Computed values

Compound  Symmetry  Case  Theory  Remark  Result  experiment
MoSSe  P-6m2  -2.25% biaxial strain in the (0001) plane, other dimensions held  PET-OMat-S+D3(BJ) (machine-learned potential)  -  total energy per atom referenced to zero strain 14.89 meV atom⁻¹; avg. in-plane stress (+ = tension) -5.977 GPa  -
TiO2  Fd-3m, No. 227  at 1.5 GPa  GLLB-SC  doubtful  hole effective mass (harmonic mean over directions) 1.615 mₑ  TiO2 (anatase, I41/amd) at ambient pressure: hole mass 0.8 m_e (298 K)
Sc4Fe2InAl  Pmmm  -  PBE  -  formation energy per atom -0.31 eV per atom  -
Ag2PdSn  Pm, No. 6  -  r2SCAN  doubtful: it includes the strain energy of another functional's geometry  formation energy per atom -0.14 eV per atom  -
PtPdS4  -  2D slab, -1.5% biaxial strain in its plane  PBE  -  calculated band gap E_g 1.24 eV  -
CdO  P42/mnm, No. 136  -  PBE+D3(BJ)  -  lowest optical phonon frequency at Γ (imaginary shown as negative) 18.71 cm^-1  -
HfW3O8  Immm  -  PBE  -  formation energy per atom -2.21 eV per atom  -
ordered Sn0.5Ge0.5O  P4/nmm, No. 129  +1.5% biaxial strain in the (001) plane  rVV10  -  total energy per atom referenced to zero strain 3.911 meV atom⁻¹; avg. in-plane stress (+ = tension) 2.447 GPa  -
CuZr  Pm-3m, No. 221  -3% biaxial strain in the (111) plane  PBEsol  -  magnetization M 0.00 μ_B/atom  -
YAlN2  P4/mmm, No. 123  -  PBEsol  -  hole effective mass (harmonic mean over directions) 0.226 mₑ  -
O3-type NaCrS2  -  -  PBEsol  -  largest single-site spin moment (m_max) 2.889 Bohr magnetons  ordered moment 2.48 μB (for Cr, powder neutron diffraction)
Ba2HfO4  I4/mmm, No. 139  -  PBE  without LO-TO splitting  maximum zone-center phonon frequency (no LO-TO splitting) 523 cm^-1  -
KEuHfMoO6  F-43m, No. 216  -  PBEsol  -  volume per atom 12.8 Å³/atom  -
ordered Zr0.25Ti0.75Si  Cc, No. 9  +1.5% biaxial strain in the (001) plane, other dimensions held  PBE  -  electronic DOS in a window of about ±0.4 eV centered on the Fermi energy 0.432 states/eV per atom; total energy per atom referenced to zero strain 7.296 meV atom⁻¹; avg. in-plane stress (+ = tension) 4.785 GPa  -
Nb2RuCu  P4/mmm, No. 123  -2% uniaxial strain along [001]  r2SCAN  -  calculated band gap E_g 0.00 eV  -
Cu2InAlS4  I-4, No. 82  +2% biaxial strain in the (001) plane, other dimensions held  PBE+D3(BJ)  -  total energy per atom referenced to zero strain 8.390 meV atom⁻¹; avg. in-plane stress (+ = tension) 3.069 GPa  -